{"compound": "η-carbide Mn₃W₃C", "method": "r²SCAN", "nearest neighbours (W–C) [Å]": 2.12, "nearest neighbours (Mn–Mn) [Å]": 2.44}
{"compound": "NaFr₂AsF₆", "space_group": "Fm3̄m", "method": "r²SCAN", "nearest neighbours (As–F) [Å]": 2.08, "nearest neighbours (Na–F) [Å]": 2.42, "nearest neighbours (Fr–F) [Å]": 3.19}
{"compound": "Rh₃TiLa₂As₄", "space_group": "P4̄m2", "method": "r²SCAN", "nearest neighbours (Rh–As) [Å]": 2.45, "nearest neighbours (Ti–As) [Å]": 2.59, "nearest neighbours (La–As) [Å]": 3.22}
{"compound": "Ra₃Fe₂CmO₉", "space_group": "P3̄m1", "method": "r2SCAN+U", "nearest neighbours (Fe–O) [Å]": 2.00, "nearest neighbours (Cm–O) [Å]": 2.12, "nearest neighbours (Ra–O) [Å]": 2.89}
{"compound": "TaMnNi4", "space_group": "F-43m", "method": "r²SCAN", "nearest neighbours (Ni–Ni) [Å]": 2.33, "nearest neighbours (Mn–Ni) [Å]": 2.74, "nearest neighbours (Ta–Ni) [Å]": 2.75}
{"compound": "Pd₂Ni₂TiZr₂As₄", "space_group": "Pm", "method": "r²SCAN", "nearest neighbours (Ni–As) [Å]": 2.36, "nearest neighbours (Pd–As) [Å]": 2.50, "nearest neighbours (Ti–As) [Å]": 2.50, "nearest neighbours (Zr–As) [Å]": 2.71, "nearest neighbours (Zr–Ni) [Å]": 2.72}
{"compound": "ZnVO₇Se₂", "space_group": "P2₁/c", "method": "r2SCAN+U", "nearest neighbours (V–O) [Å]": 1.62, "nearest neighbours (Se–O) [Å]": 1.67, "nearest neighbours (Zn–O) [Å]": 1.95}
{"compound": "Sn₂SrBa₃", "space_group": "Ibam", "method": "r²SCAN", "nearest neighbours (Sr–Sn) [Å]": 3.41, "nearest neighbours (Ba–Sn) [Å]": 3.44}
{"compound": "Rh₃MgSc₂", "space_group": "P4/mmm", "method": "r²SCAN", "nearest neighbours (Sc–Rh) [Å]": 2.72, "nearest neighbours (Mg–Rh) [Å]": 2.74}
{"compound": "MgAg", "space_group": "Pnma", "method": "r²SCAN", "nearest neighbours (Mg–Ag) [Å]": 2.83}
{"compound": "Ag₁₀YBa", "space_group": "Pmmm", "method": "r²SCAN", "nearest neighbours (Ag–Ag) [Å]": 2.76, "nearest neighbours (Y–Ag) [Å]": 3.12, "nearest neighbours (Ba–Ag) [Å]": 3.36}
{"compound": "Np₃ThRb₃Se₈", "space_group": "C2/m", "method": "r2SCAN+rVV10", "nearest neighbours (Th–Se) [Å]": 2.91, "nearest neighbours (Np–Se) [Å]": 2.93, "nearest neighbours (Rb–Se) [Å]": 3.48}
{"compound": "HgCd(SCN)4", "space_group": "I-4", "method": "r²SCAN", "nearest neighbours (C–N) [Å]": 1.17, "nearest neighbours (C–S) [Å]": 1.64, "nearest neighbours (Cd–N) [Å]": 2.18, "nearest neighbours (Hg–S) [Å]": 2.60}
{"compound": "NiRbIO₆", "space_group": "P312", "method": "r²SCAN", "nearest neighbours (Ni–O) [Å]": 1.87, "nearest neighbours (I–O) [Å]": 1.89, "nearest neighbours (Rb–O) [Å]": 2.86}
{"compound": "CuNa₃O₂", "space_group": "Ibam", "method": "r²SCAN", "nearest neighbours (Cu–O) [Å]": 1.86, "nearest neighbours (Na–O) [Å]": 2.30}
{"compound": "ThY₂Cs₃S₆", "space_group": "C2/m", "method": "r2SCAN+rVV10", "nearest neighbours (Y–S) [Å]": 2.78, "nearest neighbours (Th–S) [Å]": 2.81, "nearest neighbours (Cs–S) [Å]": 3.44}
{"compound": "CaSn₃P₄O₁₄", "space_group": "P2₁/c", "method": "r²SCAN", "nearest neighbours (P–O) [Å]": 1.50, "nearest neighbours (Sn–O) [Å]": 2.09, "nearest neighbours (Ca–O) [Å]": 2.30}
{"compound": "C9H15NO4", "space_group": "P-1", "method": "r2SCAN+rVV10", "nearest neighbours (H–N) [Å]": 1.03, "nearest neighbours (C–H) [Å]": 1.09, "nearest neighbours (C–O) [Å]": 1.23, "nearest neighbours (C–C) [Å]": 1.40}
{"compound": "BaSr4Ti5O15", "space_group": "P4/mmm", "method": "r²SCAN", "nearest neighbours (Ti–O) [Å]": 1.94, "nearest neighbours (Sr–O) [Å]": 2.74, "nearest neighbours (Ba–O) [Å]": 2.78}
{"compound": "Zn₅Ni₄Co", "space_group": "P4/mmm", "method": "r²SCAN", "nearest neighbours (Ni–Zn) [Å]": 2.48, "nearest neighbours (Co–Zn) [Å]": 2.55}
{"compound": "RhY₄SeS₂", "space_group": "P2/m", "method": "r²SCAN", "nearest neighbours (Y–Rh) [Å]": 2.75, "nearest neighbours (Y–S) [Å]": 2.77, "nearest neighbours (Y–Se) [Å]": 2.88}
{"compound": "CaCuGa2", "space_group": "Cmcm", "method": "r²SCAN", "nearest neighbours (Cu–Ga) [Å]": 2.51, "nearest neighbours (Ca–Cu) [Å]": 2.95}
{"compound": "GdCsO₂", "space_group": "R3̄m", "method": "r²SCAN", "nearest neighbours (Gd–O) [Å]": 2.37, "nearest neighbours (Cs–O) [Å]": 3.09}
{"compound": "Zr3Ni3Sb4", "space_group": "I-43d", "method": "r²SCAN", "nearest neighbours (Ni–Sb) [Å]": 2.53, "nearest neighbours (Zr–Ni) [Å]": 2.78}
{"compound": "Zn₂CuZr₃", "space_group": "P4/mmm", "method": "r²SCAN", "nearest neighbours (Zr–Cu) [Å]": 2.83, "nearest neighbours (Zr–Zn) [Å]": 2.87}
{"compound": "K2NaLuP2", "space_group": "Ibam", "method": "r2SCAN+rVV10", "nearest neighbours (Lu–P) [Å]": 2.67, "nearest neighbours (Na–P) [Å]": 2.92, "nearest neighbours (K–P) [Å]": 3.25}
{"compound": "VNp₂Cl₈", "space_group": "C2/m", "method": "r2SCAN+U+rVV10", "nearest neighbours (V–Cl) [Å]": 2.49, "nearest neighbours (Np–Cl) [Å]": 2.72}
{"compound": "C₁₂H₂₂CdCl₂N₄S₂", "space_group": "P1̄", "method": "r2SCAN+rVV10", "nearest neighbours (N–H) [Å]": 1.03, "nearest neighbours (H–C) [Å]": 1.09, "nearest neighbours (N–C) [Å]": 1.18, "nearest neighbours (C–S) [Å]": 1.63, "nearest neighbours (H–Cl) [Å]": 2.08, "nearest neighbours (N–Cd) [Å]": 2.33}
{"compound": "NpBaNaCl₆", "space_group": "P3̄1c", "method": "r2SCAN+U", "nearest neighbours (Np–Cl) [Å]": 2.76, "nearest neighbours (Na–Cl) [Å]": 2.79, "nearest neighbours (Ba–Cl) [Å]": 3.09}
{"compound": "CmSeBr", "space_group": "P2₁/c", "method": "r2SCAN+rVV10", "nearest neighbours (Cm–Se) [Å]": 2.89, "nearest neighbours (Cm–Br) [Å]": 2.99}
{"compound": "NpMgNaBr₆", "space_group": "P3̄1c", "method": "r2SCAN+rVV10", "nearest neighbours (Mg–Br) [Å]": 2.68, "nearest neighbours (Np–Br) [Å]": 2.90, "nearest neighbours (Na–Br) [Å]": 2.97}
{"compound": "Fr2KAgF6", "space_group": "Fm-3m", "method": "r²SCAN", "nearest neighbours (Ag–F) [Å]": 2.08, "nearest neighbours (K–F) [Å]": 2.56, "nearest neighbours (Fr–F) [Å]": 3.30}